First-principles data

| Crystal | Symmetry | Case | Functional | ΔV/V [%] |
|---|---|---|---|---|
| Fe2Pt | P-3m1 | at 5 GPa | PBEsol | -2.230 |
| Al4SiC4 | P63mc | at 4.5 GPa | HSE06 | -2.328 |
| downeyite (SeO2) | - | under 1.5 GPa | r²SCAN+D3(BJ) | -4.383 |
| CsK2InBr4 | I4/mmm | at 1 GPa | HSE06 | -6.000 |
| CoAg | R-3m | at 8 GPa | PBEsol | -4.486 |
| Nb3Si2 (niobium silicide) | No. 127 | under 5 GPa | r2SCAN | -2.321 |
| In2AlPAs2 | P3m1 | at 3 GPa | HSE06 | -4.039 |
| LaTaO4 (lanthanum tantalum oxide) | No. 88 | under 15 GPa | r2SCAN | -10.20 |
| intermetallic YSc2Pd3 | No. 123 | under 5 GPa | r2SCAN | -3.980 |
| Hf3Mo2C2N3 | No. 160 | under 2.5 GPa | r2SCAN | -0.978 |
| SnPt3S4Se4 | No. 156 | under 2 GPa | r²SCAN+D3(BJ) | -5.750 |
| GeTiO3 | No. 99 | under 8 GPa | HSE06 | -10.32 |